Calculated properties

Crystal  Space group  Theory  Density of states within about 0.4 eV of the Fermi energy [states/eV per atom]
WGe2  I4/mmm  DFT-PBEsol  0.269